DFT results

Crystal & Symmetry & Theory & Enthalpy of mixing ΔH_mix from the F-43m end members AlSb and GaSb [meV per atom] \\
\hline
Al3GaSb4 & P-43m & PET-MAD-S 1.6+D3(BJ) (machine-learned potential) & 4.212 \\